First-principles data

[MACE-MPA-0 (machine-learned potential)] Bi2 Mg6 N1 (Fm-3m), (1 1 1) surface plane, 10.4 Å thin film: surface energy γ = 0.37 J/m2
[HISS] Cd1 Cu2 S2 Se2 Si1 (Fmm2), (1 1 0) surface plane, 13.9 Å thin film (remark: doubtful: it includes the strain energy of another functional's geometry): surface energy γ = 0.69 J/m2
[DFT-LDA] Ag1 Au2 In1 (I-4m2), (1 0 0) surface plane, 10.2 Å thin film (remark: doubtful: it includes the strain energy of another functional's geometry): surface energy γ = 1.20 J/m2
[r2SCAN meta-GGA] MgYAl (P-62m), (10-10) surface, 12.6 Å film: surface energy γ = 1.42 J/m2
[optB86b-vdW] Sc5GeS4 (I4/m), (001) surface, 10.4 Å film (remark: doubtful: it includes the strain energy of another functional's geometry): surface energy γ = 0.84 J/m2
[HSE06 hybrid DFT] scheelite RbReO4, (0 0 1) surface plane, 6.5 Å thin film: surface energy γ = 0.13 J/m2
[HSE06 hybrid DFT] Ge1 Ta1 Ti1 (I4/mmm), (0 0 1) surface plane, 21.2 Å thin film (remark: doubtful: it includes the strain energy of another functional's geometry): surface energy γ = 1.63 J/m2
[HSE06 hybrid DFT] Fe4ZnGa (C2/m), (100) surface, 3.5 Å film (remark: doubtful: it includes the strain energy of another functional's geometry): surface energy γ = 2.07 J/m2
[HSE12s] C5 Mo2 Si3 (Imm2), (0 1 0) surface plane, 22.9 Å thin film (remark: doubtful: it includes the strain energy of another functional's geometry): surface energy γ = 1.73 J/m2
[HSE06 hybrid DFT] Mg8 Si1 Sn3 (Pm-3m), (1 1 1) surface plane, 3.8 Å thin film: surface energy γ = 0.58 J/m2
[PET-OMat-S (machine-learned potential)] Ir1 Si3 Th1 (I4mm), (1 0 0) surface plane, 8.5 Å thin film: surface energy γ = 1.28 J/m2
[DFT-LDA] Cu5 Ni1 (C2/m), (1 0 0) surface plane, 7.5 Å thin film (remark: doubtful: it includes the strain energy of another functional's geometry): surface energy γ = 2.59 J/m2